Compound; Space group; Case; Functional; Remark; Principal ⁶¹Ni hyperfine value (smallest in size) [MHz]; Principal ⁶¹Ni hyperfine value (middle in size) [MHz]; Principal ⁶¹Ni hyperfine value (largest in size) [MHz]; Core-polarization part of the isotropic ⁶¹Ni hyperfine coupling [MHz]
monoclinic zirconium oxide; P2_1/c; substitutional Ni on the Zr site (Ni_{Zr}), charge 0, spin 1, about C1 symmetry, nucleus: Ni with 6 O at 1.86 to 2.18 Å, part of the defect and with the most spin; DFT-HSE06; "transition-metal guests' couplings missed their lab check; a lower, rearranged state exists; much of the isotropic part may be the PAW potential's error; the orbital term is left out, and may be large"; -47.6; 48.6; 59.3; 51.5